DFT results

reaction Ru(CH2CHCH2)2(cod)* + O* → Ru(CH2CHCH2)(CH2CHCH)(cod)* + OH* on Ru(0001), cod: 1,5-cyclooctadiene
functional: r2SCAN+rVV10//rev-vdW-DF2
remark: this method puts whole depositions too far uphill
reaction energy for separately adsorbed reactants and products: -2.11 eV

the reaction CH3CHCH2* → CH2CHCH2* + H* on Mo(110)
functional: RPBE//rev-vdW-DF2
remark: not checked against measurements
reaction energy for separately adsorbed reactants and products: -0.48 eV